Simulation summary

Ni5BiIn9 (P31m); PET-OMat-S (machine-learned potential); bulk modulus B_0: 68 GPa
SrMnSeO6 (No. 149); r2SCAN; v_t (polycrystal): 3.552 km/s; Debye temperature Θ_D from the average sound velocity: 507.9 K
Al2Co7Ni (No. 156), under 20 GPa pressure; EAM (force field); average volume per atom: 10.7 Å³/atom
C14 TiCr2, under biaxial strain of -3% in the (0001) plane; HISS; N(E) within ~0.4 eV of E_F: 0.418 states/eV per atom; strain energy E_s: 26.93 meV per atom; mean in-plane stress σ_∥ (positive = tensile): -11.22 GPa
Zr5Ta (No. 189), at the lattice parameters of Ti5Ta; r2SCAN; calculated energy band gap: 0.00 eV
ordered Hg0.5Zn0.5S0.75Te0.25 (No. 160); WC; calculated energy band gap: 0.00 eV
C7H5P (No. 7), -0.5% [010] uniaxial strain; HSE06+D3 (remark: doubtful: the cell may not be fully relaxed); calculated min. direct gap: 4.147 eV; directionally averaged hole effective mass (harmonic mean): 2.954 m_e; strain energy E_s: 0.007 meV per atom; uniaxial stress (tension positive): -0.073 GPa
MnFe4Pt3Pd4 (No. 47); PBEsol (remark: not the ground state; doubtful: it relaxed to a cell whose proportions differ from the given one's by over 8%); longitudinal sound velocity v_l (polycrystalline): 4.840 km/s; v_t (polycrystal): 2.494 km/s; Debye temperature Θ_D from the average sound velocity: 347.4 K